DFT results

crystal, case, theory, remark, initial-state O 1s core-level shift (CLS) from the mean O binding energy in the defect-free film [eV], initial-state ΔBE(O 1s) vs. the same atom without the defect [eV]
"InGaZnO4 (amorphous, quench rate = 270 K/ps)", "O atom (bonded to 2 In and 1 Ga; 2.86 Å from the defect) at interstitial H (charge -1; as H on metal; nearest metals Ga at 1.7 Å, In at 2.0 Å, In at 2.7 Å, Ga at 3.1 Å and Ga at 3.1 Å)", DFT (r2SCAN), "not checked against measurements; a learned potential made the glass; usually not the lowest form at this charge; without the cell's charged background, about 0.2 eV higher per unit of positive charge; with the core hole its sign may differ", -0.69, -0.34